Sr3Co2O5Br2 in Ccce by r2SCAN+U+rVV10 => magnetization 0.00 T, E(lowest non-FM order) − E(FM) -276 meV per magnetic atom